Simulation summary

| Compound | System | Functional | Remark | Surface stress fxx (x along the 7.86 Å cell edge, tensile > 0) [N/m] | Surface stress f⊥ (perpendicular to the 7.86 Å cell edge, positive for tension) [N/m] | Shear surface stress along the 7.86 Å cell edge (absolute value) [N/m] |
|---|---|---|---|---|---|---|
| a free-standing (10-10) film of 4 cation layers cut from hexagonal (P-3m1) La2O3 | indexed on a 3.9 × 3.9 × 6.1 Å cell, 2×1 cell, with 5 H2O taken up on each face per 48 Å² cell | r²SCAN+rVV10 | not checked against measurements | 2.19 | -1.05 | 0.18 |